{"compound": "(1 0 0)-oriented CaIn3Bi2 surface", "space_group": "C2/c", "system": "t_film = 10.6 Å", "method": "r2SCAN+SOC", "remark": "doubtful: it includes the strain energy of another functional's geometry", "surface energy per unit area [J/m^2]": 0.43}
{"compound": "InGa6As7", "space_group": "I-4m2", "system": "neutral As vacancy (VAs) (site 2 of 4), 28-atom host supercell", "method": "PBEsol", "computed E_LUMO − E_HOMO [eV]": 0.000}
{"compound": "(0 1 0)-oriented KCN surface", "space_group": "Cc", "system": "t_film = 6.5 Å", "method": "PBEsol", "E_vac − E_VBM [eV]": 5.85}
{"compound": "Nb2W", "system": "(001) film, about 10 Å thick, with Si for the outermost Nb", "method": "LDA", "E_vac − EF [eV]": 4.74}